compound  system  method  remark  result
pristine Ti(0001)  N atom (in H3N2; bonded to 2 H and N, and to Ti of the surface) of the adsorbed product of the step N2H4 → NHNH2* + H* (N2H4 dissociates at a bond to H), coverage = 0.84/nm2  r2SCAN+rVV10  the product may have lower forms  bond length N-H 1.02 Å; bond length N-N 1.46 Å; bond length N-Ti (to the surface) 2.17 Å; height above the adsorbate-free surface's top heavy atom 2.2 Å
amorphous Si3N4 terminated with 4.3 F and 4.3 NH per nm²  surface N atom (bonded to H and 2 Si, and to Hf of the adsorbate; 0.8 Å below the adsorbate-free surface's top heavy atom) beside intact adsorbed HfCl4, coverage = 0.86/nm2  r2SCAN+rVV10  one small patch, and a learned potential made the glass; the surface is metastable, as it has a lower form  bond length N-H 1.02 Å; shortest bond length N-Si 1.79 Å; longest bond length N-Si 1.80 Å; bond length N-Hf (to the adsorbate) 2.38 Å
AlN(10-10) with one NH2 adsorbed at each top-layer Al site and one H at each top-layer N site  N atom (in C3H10AlN2O; bonded to H, N and Al; accepting an H bond from N) of the adsorbed product of the step N-AlMe(OiPr)* + N2H4 → N-Al(OiPr)(NHNH2)* + CH4 (earlier: AlMe2(OiPr) monomer binds at N-H and loses Me as CH4), coverage = 1.08/nm2  r2SCAN+rVV10  the product may have lower forms  bond length N-H 1.02 Å; bond length N-N 1.44 Å; bond length N-Al 1.87 Å; hydrogen-bond length from H to its acceptor (accepted from N) 2.31 Å; height above the adsorbate-free surface's top heavy atom 1.2 Å
hydroxylated monoclinic ZrO2(-111), with 4.5 bridging OH per nm²  N atom (bonded to H and 2 C, and to Zr of the surface) of intact adsorbed HNMe2, coverage 0.75 per nm²  r2SCAN+rVV10  -  bond length N-H 1.02 Å; bond length N-C 1.47 Å; bond length N-Zr (to the surface) 2.46 Å; height above the adsorbate-free surface's top heavy atom 0.9 Å
pristine Pd(111)  N atom (in NH2; bonded to 2 H, and to 2 Pd of the surface; one of 2 alike) of the adsorbed product of the step N2H4 → NH2* + NH2* (N2H4 dissociates at its N-N bond), coverage = 0.95/nm2  r2SCAN+rVV10  the product may have lower forms  bond length N-H 1.02 Å; bond length N-Pd (to the surface) 2.05 Å; height above the adsorbate-free surface's top heavy atom 1.6 Å